DFT results

When an S atom (in C4H4S; bonded to C, and to 2 Ru and Al of the surface) of reacted thiophene (rearranged) on clean (110) surface of RuAl (surface concentration Γ = 1.00 nm⁻²) is calculated with PBEsol ΔSCF on r2SCAN+rVV10 geometries (remark: its lab check passed, but had no case like this; other products may be lower), the EB(S 2p3/2) (EF = 0, calibrated to one experimental line) is 162.58 eV.
When an S atom (in Cl2HMoOS; bonded to H and Mo; accepting an H bond from O) of the adsorbed product of the step O-MoOCl3* + H2S → O-MoOCl2(SH)* + HCl (earlier: MoOCl4 binds at O-H and loses Cl as HCl) on SiO2(101) (α-cristobalite, single SiOH: 4.9 nm⁻²) (surface concentration Γ = 0.61 nm⁻²) is calculated with PBEsol ΔSCF on r2SCAN+rVV10 geometries (remark: its lab check passed, but had no case like this; the product may have lower forms), the S 2p3/2 core-level binding energy (CLBE, from the surface's pre-adsorption vacuum level, aligned to one measured peak) is 168.37 eV.
When an S atom (in CH3S; bonded to C, and to 3 Co of the surface) of reacted MeSH (split into CH3S (on Co) and H (on Co)) on adsorbate-free Co(0001) (surface concentration Γ = 1.19 nm⁻²) is calculated with RPBE ΔSCF on r2SCAN+rVV10 geometries (remark: its lab check passed, but had no case like this; other products may be lower), the EB(S 2p3/2) (EF = 0, calibrated to one experimental line) is 162.34 eV.
We ran r2SCAN ΔSCF on r2SCAN+rVV10 geometries on an S atom (bonded to 2 C, and to Ti of the surface) of intact adsorbed thiophene on clean (100) surface of TiN (surface concentration Γ = 0.86 nm⁻²) (remark: its lab check passed, but had no case like this) and found that its EB(S 2p3/2) (EF = 0, calibrated to one experimental line) is 163.12 eV.